First-principles data

Q: What does DFT (PBEsol) give for ScRhCu2 [I4/mmm]?
A: The lowest optical phonon at the zone centre (negative if imaginary) is 150.7 cm⁻¹, the resistivity from phonons at 300 K (in the basal plane) is 11.70 μΩ cm, the resistivity from phonons at 300 K (along c) is 9.645 μΩ cm, the electron-phonon coupling constant λ is 0.143 and the electrons' mean free path at 300 K is 19.74 nm.

Task: estimate the DFT-LDA result for Pb$_{3}$Se$_{2}$Te [P-3m1, trigonal].
Answer: formation energy -0.47 eV per atom

Q: What does r2SCAN meta-GGA give for Sc$_{2}$SbTe [R-3m, rhombohedral]?
A: The density is 5.512 g/cm³, the mean distance to the nearest neighbour is 2.920 Å, the lattice constant a is 4.160 Å, the lattice constant c is 20.46 Å and the mean distance from the Te site to its 6 nearest neighbours is 2.999 Å.

Q: What does HSE06 hybrid DFT give for Pt$_{5}$Au [P4/mmm, tetragonal]?
A: The lowest optical phonon at the zone centre (negative if imaginary) is 52.58 cm⁻¹.

Q: What does r2SCAN meta-GGA give for Co$_{7}$Al [Fm-3m, cubic] ([001] axis strained uniaxially by +1.5%)?
A: The density is 8.192 g/cm³, the mean distance to the nearest neighbour is 2.489 Å, the shortest distance from Al to its first shell of neighbours is 2.489 Å, the longest distance from Al to its first shell of neighbours is 2.516 Å and the mean transverse strain is -0.657 %.

Task: estimate the HSE06+D3(BJ) result for Y$_{2}$H$_{2}$SeS$_{3}$ [Pm, monoclinic] ([010] axis strained uniaxially by +1.5%).
Answer: theoretical band gap 2.83 eV

Q: What does HISS give for Zr$_{2}$ZnIn [I4/mmm, tetragonal]?
A: The density of states within about 0.2 eV of the Fermi level is 0.589 states/eV per atom and the mean Fermi velocity is 4.728 10⁵ m/s.

Task: estimate the PET-OMAD-S (machine-learned potential) result for Cd$_{3}$ZnSe$_{3}$Te [Cm, monoclinic] (P = 3 GPa).
Answer: lowest optical phonon at the zone centre (negative if imaginary) 19.52 cm⁻¹